With rev-vdW-DF2//r²SCAN+rVV10, we obtain for the reaction Hf(NMe2)4 → Hf(NMe2)3* + NMe2* (Hf(NMe2)4 = tetrakis(dimethylamido)hafnium) at a full inhibitor layer of methanesulfonic acid (bound by MeSO3H → CH3SO3* + ½ H2; 6.1 per nm²) on bare W(110) (1.48 nm² cell) (remark: not checked against measurements; an inhibitor lifts off the surface, over an unknown barrier; from a constrained structure, not a true saddle; includes a rearrangement of the surface; the inhibitors move aside, over an unknown barrier) a transition-state energy (relative to the separated reactants) of 3.33 eV, an activation barrier (from the adsorbed state) of 3.98 eV and a shift of the transition-state energy by the inhibitor (inhibited less uninhibited surface, each at its best site) of 6.33 eV.
With ωB97M-V//r²SCAN+rVV10, we obtain for the reaction O-H* + Hf(OtBu)4 → O-Hf(OtBu)3* + tBuOH (Hf(OtBu)4 = tetrakis(tert-butoxo)hafnium) at a full inhibitor layer of acetic acid (bound by AcOH + OH* → C2H3O2* + H2O; 3.4 per nm²) on amorphous SiO₂ film surface with an areal OH density of 4.1/nm² (simulation cell cross-section 1.45 nm²) (remark: not checked against measurements; an unconfirmed saddle; one patch of a glass that a learned potential made; the slab has a lower form) a transition-state energy (relative to the separated reactants) of -0.63 eV and an activation barrier (from the adsorbed state) of 0.72 eV.
Calculations on the reaction [C5H4N]* + Ru(tmm)(CO)3 → [C5H4N]Ru(tmm)(CO)2* + CO (Ru(tmm)(CO)3 = tricarbonyl(trimethylenemethane)ruthenium) at a full inhibitor layer of pyridine (bound by pyridine → C5H4N* + ½ H2; 4.6 per nm²) on bare Mo(110) surface (simulation cell cross-section 1.54 nm²) with optB88-vdW//r²SCAN+rVV10 (remark: not checked against measurements; from a constrained structure, not a true saddle) yield a transition-state energy (relative to the separated reactants) of 4.32 eV and an activation barrier (from the adsorbed state) of 4.94 eV.
Calculations on the reaction Hf-O + H2O → Hf-OH + H-O of one molecule with one Hf-O bond in glassy HfO₂ (local geometry of one bond selected for a low transition state: length 2.08 Å, Hf–O–Hf angles involving it 106° and 147°, 6 O nearest neighbours at the attacked Hf, 3 Hf at the leaving O) with r²SCAN+rVV10 (remark: barely checked against measurements; a learned potential made the glass; other bonds change too; probably about 0.2 eV too low, to judge by coupled cluster on molecules; the search is unsure in glasses with a metal; the attacked bond doesn't fully break) yield a transition-state energy (relative to the free gas and the empty glass) of -0.77 eV and an activation barrier (from the molecule's lowest state beside the bond) of 0.56 eV.
With r²SCAN+rVV10, we obtain for the reaction HfCp(NMe2)3 → C11H22HfN3* + H* (by C-H scission; HfCp(NMe2)3 = (cyclopentadienyl)tris(dimethylamido)hafnium) at a full inhibitor layer of methanethiol (bound by MeSH → CH3S* + ½ H2; 6.1 per nm²), less one molecule per cell, on bare Cu(111) surface (simulation cell cross-section 1.48 nm²) (remark: not checked against measurements; an unconfirmed saddle; the inhibitors move aside, over an unknown barrier) a transition-state energy (relative to the separated reactants) of 0.04 eV, an activation barrier (from the adsorbed state) of 0.92 eV and a shift of the transition-state energy by the inhibitor (inhibited less uninhibited surface, each at its best site) of 0.68 eV.
With rev-vdW-DF2//r²SCAN+rVV10, we obtain for the reaction O-H* + HfI4 → O-HfI3* + HI on hydroxylated (1̄11) surface of monoclinic ZrO₂, with 4.5 bridging OH groups per nm² (simulation cell cross-section 1.33 nm²) (remark: r2SCAN+rVV10 missed its lab check on barriers; a lower path may exist; other bonds change too) a transition-state energy (relative to the separated reactants) of -1.62 eV.
With optB88-vdW//r²SCAN+rVV10, we obtain for the reaction Ru(tmm)(CO)3 → Ru(CO)3* + tmm* (Ru(tmm)(CO)3 = tricarbonyl(trimethylenemethane)ruthenium) at a full inhibitor layer of pyridine (bound by pyridine → C5H4N* + H*; 3.8 per nm²), less one molecule per cell, on bare C54-TiSi2(001) (1.57 nm² cell) (remark: not checked against measurements; from a constrained structure, not a true saddle; the inhibitors move aside, over an unknown barrier; the slab has a lower form; the true top may be higher) a transition-state energy (relative to the separated reactants) of 1.03 eV, an activation barrier (from the adsorbed state) of 1.86 eV and a shift of the transition-state energy by the inhibitor (inhibited less uninhibited surface, each at its best site) of 3.47 eV.
With r²SCAN on r²SCAN+rVV10 geometries, we obtain for the reaction Si-H + HCl → Si-Cl + H2 of one molecule with one Si-H bond in amorphous hydrogenated silicon carbonitride (a-SiCN:H) containing 39 at.% hydrogen (Si₃₆N₂₂C₂₈H₅₄ model) (3 typical bonds, averaged) (remark: barely checked against measurements; the glass is a bond-switching model; probably about 0.2 eV too low, to judge by coupled cluster on molecules) a transition-state energy (relative to the free gas and the empty glass) of 1.32 eV and an activation barrier (from the molecule's lowest state beside the bond) of 1.52 eV.